Simulation summary

We ran GGA-PBEsol on AsCsNa4PRb (No. 5) and found that its alloy formation enthalpy from the Pmm2 parent compounds CsRbNa4As2 and CsRbNa4P2 is 0.239 meV per atom. When As3Cs2Na8PRb2 (No. 42) is calculated with r²SCAN, the alloy formation enthalpy from the Pmm2 parent compounds CsRbNa4As2 and CsRbNa4P2 is 0.366 meV per atom.